Calculated properties

Q: What does EV93 give for the (010) surface of monoclinic ordered Hg0.25Zn0.75S0.25Se0.75 (Cm, No. 8) (10.0 Å film)?
A: The electron affinity is 3.62 eV.

Task: estimate the r²SCAN result for monoclinic Cd1 Mg1 S1 Se2 Zn1 (C2, No. 5).
Answer: calculated band gap 2.12 eV

Task: estimate the r²SCAN result for the (010) surface of orthorhombic Ge1 Mn6 V5 (Cmmm, No. 65) (12.0 Å film) (remark: doubtful).
Answer: surface energy 2.33 J/m²

Task: estimate the r²SCAN-L result for neutral antisite S on the Ni sublattice (SNi) in spinel nickel cobalt sulphide (28-atom cell).
Answer: density of states within about 0.4 eV of the Fermi level 0.594 states/eV per atom

Q: What does PET-MAD-S 1.6 (machine-learned potential) give for orthorhombic Mg3 Os6 Ta2 Ti1 (Cmmm, No. 65)?
A: The bulk modulus is 170 GPa.

Q: What does SevenNet-l3i5 (machine-learned potential) give for trigonal Mo3 Ta1 Ti2 (P3m1, No. 156)?
A: The lowest optical phonon at the zone centre (negative if imaginary) is 101.5 cm⁻¹.

Q: What does GGA-PBEsol give for the (010) surface of monoclinic Al1 Sb1 Te3 (P21/m, No. 11) (4.0 Å film)?
A: The ionization energy is 5.50 eV.

Task: estimate the rVV10 result for an atomically thin sheet of monoclinic Mo1 Pt1 Se6 V1 (Cm, No. 8) (1 layer).
Answer: cleavage energy 0.58 J/m²